First-principles data

| Formula | System | Method | Remark | Enthalpy change of the reaction at 298 K [eV] |
|---|---|---|---|---|
| reaction Mo(acac)3(g) + 3/2 H2(g) → Mo(s) + 3 CH3CCC(CH3)O(g) + 3 H2O(g) | acac: acetylacetonate | ωB97M(2) with measured sublimation enthalpies | the same calculation in ωB97M-V missed its lab check | 6.00 |
| reaction IrH(CO)4(g) + 9/2 H2O2(g) → Ir(s) + 4 CO2(g) + 5 H2O(g) | - | ωB97M-V with measured sublimation enthalpies | this method missed its lab check | -16.24 |